Computed values

Compound & Symmetry & Functional & Remark & Highest phonon wavenumber at q = 0 (without LO–TO splitting) [1/cm] \\
\hline
WRh$_{2}$ & No. 139 & HSE12s & without LO-TO splitting & 231 \\
ZrSiS$_{4}$ & No. 88 & SevenNet-l3i5 (machine-learned potential) & without LO-TO splitting & 476 \\